{"formula": "YZrSb", "sg": "#139", "xc": "r2SCAN+rVV10", "remark": "the magnetic order is undecided", "total magnetic moment per atom [Bohr magnetons per atom]": 0.11}
{"formula": "ScI3", "sg": "#194", "xc": "r2SCAN+rVV10", "total magnetic moment per atom [Bohr magnetons per atom]": 0.00}
{"formula": "Sc2NbN3", "sg": "#139", "xc": "r²SCAN", "total magnetic moment per atom [Bohr magnetons per atom]": 0.00}
{"formula": "Tm4S3", "sg": "R-3m", "xc": "r²SCAN", "remark": "4f moments left out", "total magnetic moment per atom [Bohr magnetons per atom]": 0.00}